indium monophosphide, P vacancy, spin state with total moment 1 μB for defect charge +2 and 0 μB for defect charge +1 | HISS (remark: one charge is never the lowest (negative U); one vibration describes it poorly; other motions may carry the capture; from an extrapolated curve; such barriers missed their lab check, and real ones can be far lower) | activation barrier for capture of an electron at charge +2, Marcus model 0.15 eV
bixbyite In2O3 in Ia-3, S on O's site, net spin 1 μB at charge +1 and 0 μB at charge 0 | r²SCAN (remark: one charge is never the lowest (negative U); from an extrapolated curve; such barriers missed their lab check, and real ones can be far lower) | activation barrier for capture of an electron at charge +1, Marcus model 0.05 eV
baddeleyite (zirconium(IV) oxide), Re atom occupying a Zr lattice site, spin state with total moment 2 μB for defect charge +1 and 3 μB for defect charge 0 | DD-r2SCAN (remark: a lower electronic state was found; such barriers missed their lab check, and real ones can be far lower) | activation barrier for capture of an electron at charge +1, Marcus model 0.24 eV
gallium mononitride, Mn atom occupying a Ga lattice site complexed with a Ga vacancy, spin state with total moment 4 μB for defect charge +1 and 5 μB for defect charge 0 | DD-r2SCAN (remark: the spin is unsure; such barriers missed their lab check, and real ones can be far lower) | activation barrier for capture of an electron at charge +1, Marcus model 1.20 eV | Marcus activation energy for hole capture by the defect in charge state 0 0.05 eV
elemental silicon, substitutional Rh, spin state with total moment 1 μB for defect charge 0 and 0 μB for defect charge -1 | HISS (remark: such barriers missed their lab check, and real ones can be far lower) | activation barrier for capture of an electron at charge 0, Marcus model 0.03 eV | Marcus activation energy for hole capture by the defect in charge state -1 0.94 eV
gallium monoarsenide, Ir interstitial defect, net magnetization 2 μB (q = +1), 1 μB (q = 0), metastable geometry for q = +1 | DD-r2SCAN (remark: the spin is unsure; other motions may carry the capture; such barriers missed their lab check, and real ones can be far lower) | activation barrier for capture of an electron at charge +1, Marcus model 0.47 eV
β-trisilicon tetranitride, N self-interstitial, net magnetization 1 μB (q = -2), 0 μB (q = -3), metastable geometry for q = -2 | DD-r2SCAN (remark: one charge is never the lowest (negative U); an unsure charge correction; such barriers missed their lab check, and real ones can be far lower) | Marcus activation energy for hole capture by the defect in charge state -3 0.71 eV
monoclinic HfO2 in P21/c, Sr on Hf's site, net spin 0 μB at charge 0 and 1 μB at charge -1, in a metastable form at charge 0 | HISS (remark: one charge is never the lowest (negative U); from an extrapolated curve; such barriers missed their lab check, and real ones can be far lower) | activation barrier for capture of an electron at charge 0, Marcus model 0.06 eV
HfZrO4 in Pc, vacancy of Zr, net spin 0 μB at charge -2 and 1 μB at charge -3, in a metastable form at charge -3 | DD-r2SCAN (remark: a lower electronic state was found; one charge is never the lowest (negative U); one vibration describes it poorly; the host also self-traps holes; from an extrapolated curve; such barriers missed their lab check, and real ones can be far lower) | Marcus activation energy for hole capture by the defect in charge state -3 0.15 eV
zinc-blende SiGe, C atom occupying a Si lattice site complexed with a Si vacancy, alloy with ordered site occupancy, spin-only moment 0 μ_B at charge state 0, 1 μ_B at charge state -1 | DD-r2SCAN (remark: the same atoms are lower as another defect; the spin is unsure; a lower electronic state was found; such barriers missed their lab check, and real ones can be far lower) | Marcus activation energy for hole capture by the defect in charge state -1 0.05 eV
alpha-aluminum(III) oxide in R-3c, C interstitial defect, net magnetization 1 μB (q = +1), 0 μB (q = 0), metastable geometry for q = 0 | DD-r2SCAN (remark: one charge is never the lowest (negative U); one vibration describes it poorly; the carrier changes its orbital on the way; such barriers missed their lab check, and real ones can be far lower) | activation barrier for capture of an electron at charge +1, Marcus model 0.33 eV | Marcus activation energy for hole capture by the defect in charge state 0 0.61 eV
Si2N2O in Cmc21, vacancy of Si, net spin 0 μB at charge -2 and 1 μB at charge -3, in a metastable form at charge -3 | HISS (remark: a lower electronic state was found; other motions may carry the capture; the carrier changes its orbital on the way; one vibration describes it poorly; such barriers missed their lab check, and real ones can be far lower) | Marcus activation energy for hole capture by the defect in charge state -3 0.07 eV
hexagonal lanthanum sesquioxide in P-3m1, O vacancy, at the O site with 4 La neighbors (average distance 2.39 Å), spin moment 0 μB in the +2 charge state and 1 μB in the +1 charge state, with the +1 charge state in a metastable structure | HISS (remark: such barriers missed their lab check, and real ones can be far lower) | activation barrier for capture of an electron at charge +2, Marcus model 0.04 eV
alpha-quartz SiO2 in P3221, S on O's site, net spin 0 μB at charge +2 and 1 μB at charge +1 | DD-r2SCAN (remark: it has rearranged away from the named sites; the same atoms are lower as another defect; a lower electronic state was found; one vibration describes it poorly; such barriers missed their lab check, and real ones can be far lower) | activation barrier for capture of an electron at charge +2, Marcus model 2.45 eV | hole capture barrier E_b (classical, CCD, initial charge state q = +1) 0.43 eV | Marcus activation energy for hole capture by the defect in charge state +1 0.27 eV
germanium, C-vacancy complex, spin state with total moment 2 μB for defect charge -2 and 1 μB for defect charge -3 | HSE (remark: the spin is unsure; less sure for a partly filled level; depends on the cell's size; such barriers missed their lab check, and real ones can be far lower) | activation barrier for capture of an electron at charge -2, Marcus model 0.06 eV | Marcus activation energy for hole capture by the defect in charge state -3 1.27 eV
4H-carborundum, Ag atom occupying a Si lattice site, Si(h) site, total magnetization 3 μ_B (q = 0) and 2 μ_B (q = -1) | DD-r2SCAN (remark: the spin is unsure; such barriers missed their lab check, and real ones can be far lower) | activation barrier for capture of an electron at charge 0, Marcus model 2.28 eV | hole capture barrier E_b (classical, CCD, initial charge state q = -1) 2.10 eV | Marcus activation energy for hole capture by the defect in charge state -1 1.78 eV
zircon-type hafnium(IV) silicate, Si vacancy, net magnetization 1 μB (q = -1), 2 μB (q = -2), metastable geometry for q = -1 | HISS (remark: may be a broken-symmetry spin state; one charge is never the lowest (negative U); the spin is unsure; other motions may carry the capture; such barriers missed their lab check, and real ones can be far lower) | activation barrier for capture of an electron at charge -1, Marcus model 1.90 eV | Marcus activation energy for hole capture by the defect in charge state -2 0.28 eV
beta-gallium sesquioxide in C2/m, Pt atom occupying a Ga lattice site, Ga site surrounded by 6 O atoms averaging 2.00 Å away, m_tot(q = 0) = 1 μB, m_tot(q = -1) = 0 μB | r²SCAN (remark: one charge would lose its carrier to a band; from an extrapolated curve; such barriers missed their lab check, and real ones can be far lower) | activation barrier for capture of an electron at charge 0, Marcus model 0.48 eV
indium gallium zinc oxide in P2/m, Zn-on-Ga antisite complexed with a H interstitial defect, ordered cations, spin moment of 1 μB in the +1 charge state and 0 μB in the 0 charge state | HISS (remark: from an extrapolated curve; such barriers missed their lab check, and real ones can be far lower) | activation barrier for capture of an electron at charge +1, Marcus model 0.97 eV | hole capture barrier E_b (classical, CCD, initial charge state q = 0) 0.06 eV | Marcus activation energy for hole capture by the defect in charge state 0 0.07 eV
aluminium nitride, B atom occupying an Al lattice site, spin state with total moment 1 μB for defect charge +1 and 0 μB for defect charge 0 | HISS (remark: the carrier changes its orbital on the way; from an extrapolated curve; such barriers missed their lab check, and real ones can be far lower) | activation barrier for capture of an electron at charge +1, Marcus model 1.67 eV | hole capture barrier E_b (classical, CCD, initial charge state q = 0) 0.23 eV | Marcus activation energy for hole capture by the defect in charge state 0 0.07 eV
wurtzite ZnO in P63mc, vacancy of Zn, net spin 3 μB at charge +1 and 2 μB at charge 0 | r²SCAN (remark: one charge would lose its carrier to a band; depends on the cell's size; such barriers missed their lab check, and real ones can be far lower) | activation barrier for capture of an electron at charge +1, Marcus model 1.64 eV | hole capture barrier E_b (classical, CCD, initial charge state q = 0) 0.18 eV | Marcus activation energy for hole capture by the defect in charge state 0 0.18 eV